Calculated properties

Crystal & Space group & Case & Functional & Formation energy E$_f$ [eV] \\
\hline
Sn3Ge2Si2 & P1 & neutral Sn vacancy (next to 1 Ge and 3 Sn), 28-atom cell, from the pure elements & PBEsol & 1.2 \\